First-principles data

At the GAM level, Y2Cu2Sn (space group P2/m) (remark: doubtful: it relaxed to a cell whose proportions differ from the given one's by over 8%) shows a DOS within ~0.4 eV of E_F of 0.738 states/eV per atom.
At the r2SCAN+rVV10 level, NbMo2 (space group Fd-3m) shows a DOS within ~0.4 eV of E_F of 1.005 states/eV per atom.
At the hybrid DFT (HSE06) level, CsRbO2Cl (space group Cm) (remark: doubtful: the average over energy may be far from the value at the Fermi level itself, and can even change the other way) shows a DOS within ~0.4 eV of E_F of 0.542 states/eV per atom.
At the DFT (LDA) level, YCu4Zn2 (space group I4/mmm) shows a DOS within ~0.4 eV of E_F of 0.404 states/eV per atom.
At the DFT (PBEsol) level, MnRhBi (space group F-43m) shows a DOS within ~0.4 eV of E_F of 0.700 states/eV per atom, a degree of spin polarisation around E_F of 6.91 %, a maximum zone-centre vibrational frequency of the computational cell of 191.8 cm-1 and a max. atomic spin moment m_s of 3.700 μ_B.
According to HISS, ordered Mo0.5W0.5Au5 (space group C2/m) has a DOS within ~0.4 eV of E_F of 0.275 states/eV per atom, a degree of spin polarisation around E_F of 6.48 % and a max. atomic spin moment m_s of 3.275 μ_B.
According to rev-vdW-DF2, In2TaAlB8 (space group P6/mmm) has a DOS within ~0.4 eV of E_F of 0.268 states/eV per atom.
At the DFT (PBEsol) level, La3Tl2Al (space group C2/m) (remark: doubtful: it relaxed to a cell whose proportions differ from the given one's by over 8%) shows a DOS within ~0.4 eV of E_F of 0.821 states/eV per atom and a maximum zone-centre vibrational frequency of the computational cell of 201.1 cm-1.
At the r2SCAN+rVV10 level, AgAlTeSe (space group Pm) shows a DOS within ~0.4 eV of E_F of 0.061 states/eV per atom.
According to r2SCAN+SOC, ZrPd2Al (space group Immm) has a DOS within ~0.4 eV of E_F of 0.550 states/eV per atom.
At the PBEsol+SOC level, CuS (space group F-43m) shows a DOS within ~0.4 eV of E_F of 0.740 states/eV per atom.
According to BLYP, BaRh2GeAs (space group Fmm2) has a DOS within ~0.4 eV of E_F of 0.521 states/eV per atom.
At the hybrid DFT (HSE06) level, CaMg5La4 (space group P2/m) shows a DOS within ~0.4 eV of E_F of 0.775 states/eV per atom.
At the hybrid DFT (HSE06) level, FeRu3Pt4 (space group I4/mmm) (remark: not the ground state) shows a DOS within ~0.4 eV of E_F of 0.598 states/eV per atom, a degree of spin polarisation around E_F of 18.14 % and a max. atomic spin moment m_s of 3.711 μ_B.
At the hybrid DFT (HSE06) level, Pd2ZnAl (space group Fm-3m) shows a DOS within ~0.4 eV of E_F of 0.320 states/eV per atom and a maximum zone-centre vibrational frequency of the computational cell of 283.7 cm-1.
At the hybrid DFT (HSE06) level, PdIn (space group Pm-3m) shows a DOS within ~0.4 eV of E_F of 0.314 states/eV per atom.
According to vdW-DF, Hf2ZrSnSe2S6 (space group Cm) has a DOS within ~0.4 eV of E_F of 0.178 states/eV per atom.
At the DFT (r2SCAN) level, Ta2CrRh9 (space group P-3m1) shows a DOS within ~0.4 eV of E_F of 0.806 states/eV per atom, a degree of spin polarisation around E_F of 21.91 % and a max. atomic spin moment m_s of 2.904 μ_B.
According to DFT (r2SCAN), ZrAlB4 (space group Pmmm) (superlattice with 1/1 periodicity) has a DOS within ~0.4 eV of E_F of 0.149 states/eV per atom, a directionally averaged bare plasma frequency of 5.472 eV and a bulk resistivity × MFP, directional mean of 14.79 10⁻¹⁶ Ω m².
At the DFT (PBEsol) level, Y6C3Se2S (space group C2/m) ((001) biaxial strain, ε = +1.5%) shows a DOS within ~0.4 eV of E_F of 0.162 states/eV per atom, a strain energy of 5.867 meV/atom and a half-trace of the in-plane stress tensor (compression negative) of 3.228 GPa.
At the HSE12 level, Lu2ZrN3 (space group P-3m1) shows a DOS within ~0.4 eV of E_F of 0.138 states/eV per atom.
According to MS0, Pt2Cu3Ag3 (space group Fmmm) has a DOS within ~0.4 eV of E_F of 0.395 states/eV per atom.
At the hybrid DFT (HSE06) level, MgCuPtZn3 (space group Amm2) shows a DOS within ~0.4 eV of E_F of 0.311 states/eV per atom, a maximum zone-centre vibrational frequency of the computational cell of 296.6 cm-1 and an excess enthalpy over a mechanical mixture of P6/mmm MgPt2Zn3 and P6/mmm MgCu2Zn3 of -28.38 meV/atom.
According to DFT (r2SCAN), HfTa3Nb2C6 (space group P3m1) has a DOS within ~0.4 eV of E_F of 0.298 states/eV per atom.